| Crystal | Case | Theory | Remark | Isotropic ²⁹Si hyperfine coupling a [MHz] | Axial ²⁹Si hyperfine coupling b (A∥ = a + 2b) [MHz] |
|---|---|---|---|---|---|
| Si | arsenic–sulfur complex (As_Si–S_Si), charge 0, spin 1/2, about Cs symmetry, nucleus: Si with 1 S at 2.28 Å and 3 Si at 2.33 to 2.36 Å, 3.95 Å from the atom with the most spin | DD-PBE0 on HSE06 geometries | the cell is far too small for this state; the isotropic part lacks core polarization | -20.5 | -7.59 |
| 3C-SiC | platinum on the silicon site (Pt_Si), 3C polytype, charge +1, spin 1/2, about C1 symmetry, nucleus: Si with 4 C at 1.88 Å, 3.15 Å from the atom with the most spin | r2SCAN on HSE06 geometries | the isotropic part lacks core polarization | -13.2 | -1.46 |